Calculated properties

Within DFT-r2SCAN, Na2ThAs2 [P-3m1] is found to have a me* of 0.63 m0.